{"compound": "t-Hf0.5Zr0.5O2 (112) slab in vacuum (P42/nmc, 8 cation layers)", "system": "hkl relative to a 3.6 Å × 3.6 Å × 5.2 Å cell, alternating Hf and Zr cation planes, each surface covered with 5 H2O per 37 Å² cell", "method": "one-shot HSE06 on r2SCAN+rVV10 orbitals and geometries", "remark": "not checked against measurements", "energy of the crystal that it was cut from relative to the bulk monoclinic (P21/c) phase [meV per cation]": 125.9}
{"compound": "a free-standing (011) film of 8 cation layers cut from polar orthorhombic (Pca21) ZrO2", "system": "polar axis c, with 1 HF taken up on each face per 38 Å² cell", "method": "LDA on r2SCAN+rVV10 geometries", "remark": "not checked against measurements", "energy of the crystal that it was cut from relative to the bulk monoclinic (P21/c) phase [meV per cation]": 40.1}
{"compound": "unsupported (101) nanosheet comprising 8 cationic layers of orthorhombic Pca21-HfO2", "system": "top and bottom surfaces each with 5 adsorbed H2O per 36 Å² cell, polar direction c", "method": "r2SCAN+rVV10", "remark": "not checked against measurements", "energy of the crystal that it was cut from relative to the bulk monoclinic (P21/c) phase [meV per cation]": 44.8}